Ir3 Mg2 Sb1, (10-10) film, ≈8-Å-thick layer with the outermost Mg substituted by In, indices in the ordered crystal's lattice basis | r2SCAN | work function: 4.5 eV
(101) Ga3 Ti5 surface (I4/mcm), 11.1 Å thin film | PBEsol | work function: 3.9 eV
Rh6CuAl5 (Cmmm), (010) surface, 12.6 Å film | SOGGA | work function: 4.9 eV
(100) Au3 Cu4 Rh1 surface (C2/m), 6.0 Å thin film | N12 | work function: 4.6 eV
(110) Au1 Cu1 Pt4 surface (P4/mmm), 7.8 Å thin film | r2SCAN+SOC | work function: 5.5 eV
(010) C2 Mo1 N2 Zr3 surface (Cm), 8.0 Å thin film | HSE06 | work function: 3.0 eV
MnAu3, (0001) film, about 9 Å thick, with Cu for the outermost Au | HSE06 | work function: 4.2 eV
(001) Mo2 Nb3 W1 surface (Imma), 13.6 Å thin film | PBEsol | work function: 4.7 eV
Al1 Ir1 Mo1, (001) film, ~11 Å slab cut parallel to the {10-10} planes of the hexagonal parent structure | rev-vdW-DF2 | work function: 5.2 eV
CrRu2 (C2/m), (100) surface, 4.6 Å film | HSEsol | work function: 4.4 eV
(110) Ir2 Ta1 Zr1 surface (P4/mmm), 6.3 Å thin film | optB88-vdW | work function: 3.8 eV
CoPt2Ni, (100) film, about 9 Å thick ({110} on the underlying tetragonal axes) | r2SCAN (remark: doubtful: the cell isn't fully relaxed) | work function: 5.1 eV
Ti7Ni6 (R-3m), (10-11) surface, 8.2 Å film | HISS | work function: 3.8 eV
Sc2TiMnSi2 (P-4m2), (001) surface, 21.1 Å film | PBEsol | work function: 2.9 eV
(100) Ag3 Al1 surface (C2/m), 6.0 Å thin film | r2SCAN | work function: 4.3 eV
(112̄0) O6 Ru2 Sr1 surface (P3̄1m), 7.9 Å thin film | r2SCAN | work function: 5.3 eV
(110) Ag1 Rh2 Y3 surface (P4/mmm), 9.6 Å thin film | r2SCAN | work function: 3.4 eV
V2Sn3Se10 (C2/m), sheet, 1 layer | r2SCAN+D3(BJ) | work function: 5.8 eV
RhNiAl2 (Fm-3m), (110) surface, 4.1 Å film | HSE03+SOC | work function: 4.8 eV
platinum monosilicide, (101) film, t ≈ 8 Å, outermost Pt atoms replaced with Co | r2SCAN | work function: 4.2 eV
Ge1 Ti1, (001) film, t ≈ 9 Å, outermost Ti atoms replaced with Zr | WC | work function: 3.3 eV
Ni2 Ta1 Te3 (P2₁/m), sheet, 1L | r2SCAN+rVV10 | work function: 4.7 eV
(110) half-Heusler NiMnSb surface (F4̄3m), 8.2 Å thin film | PBEsol | work function: 4.4 eV
(001) In2 Nb5 surface (C2/m), 14.7 Å thin film | r2SCAN+SOC | work function: 3.8 eV
(100) Bi1 Pd3 surface (Pmma), 21.1 Å thin film | r2SCAN | work function: 4.5 eV
Ti4TaRu3Al2 (P4mm), (110) surface, 6.4 Å film | r2SCAN | work function: 4.5 eV
(001) moly disilicide surface (Pnma), 8.4 Å thin film | LDA | work function: 4.1 eV [lab value: MoSi2 (I4/mmm): work function 4.5 eV]
(101) Ge3 Mo4 V1 surface (I4/mcm), 8.7 Å thin film | r2SCAN | work function: 4.3 eV
Y2NiSi2, (001) film, about 9 Å thick (on the ordered crystal's own axes), with Lu for the outermost Y | MS0 | work function: 3.3 eV
ZrPdAg (P63/mmc), (11-20) surface, 9.4 Å film | r2SCAN+D3(BJ)+SOC | work function: 4.0 eV
(001) B1 Cu1 Ti1 surface (Cmcm), 7.5 Å thin film | r2SCAN | work function: 4.0 eV
Co3 Ga1, (100) film, t ≈ 7 Å, outermost Ga atoms replaced with Al | HSE06 | work function: 4.2 eV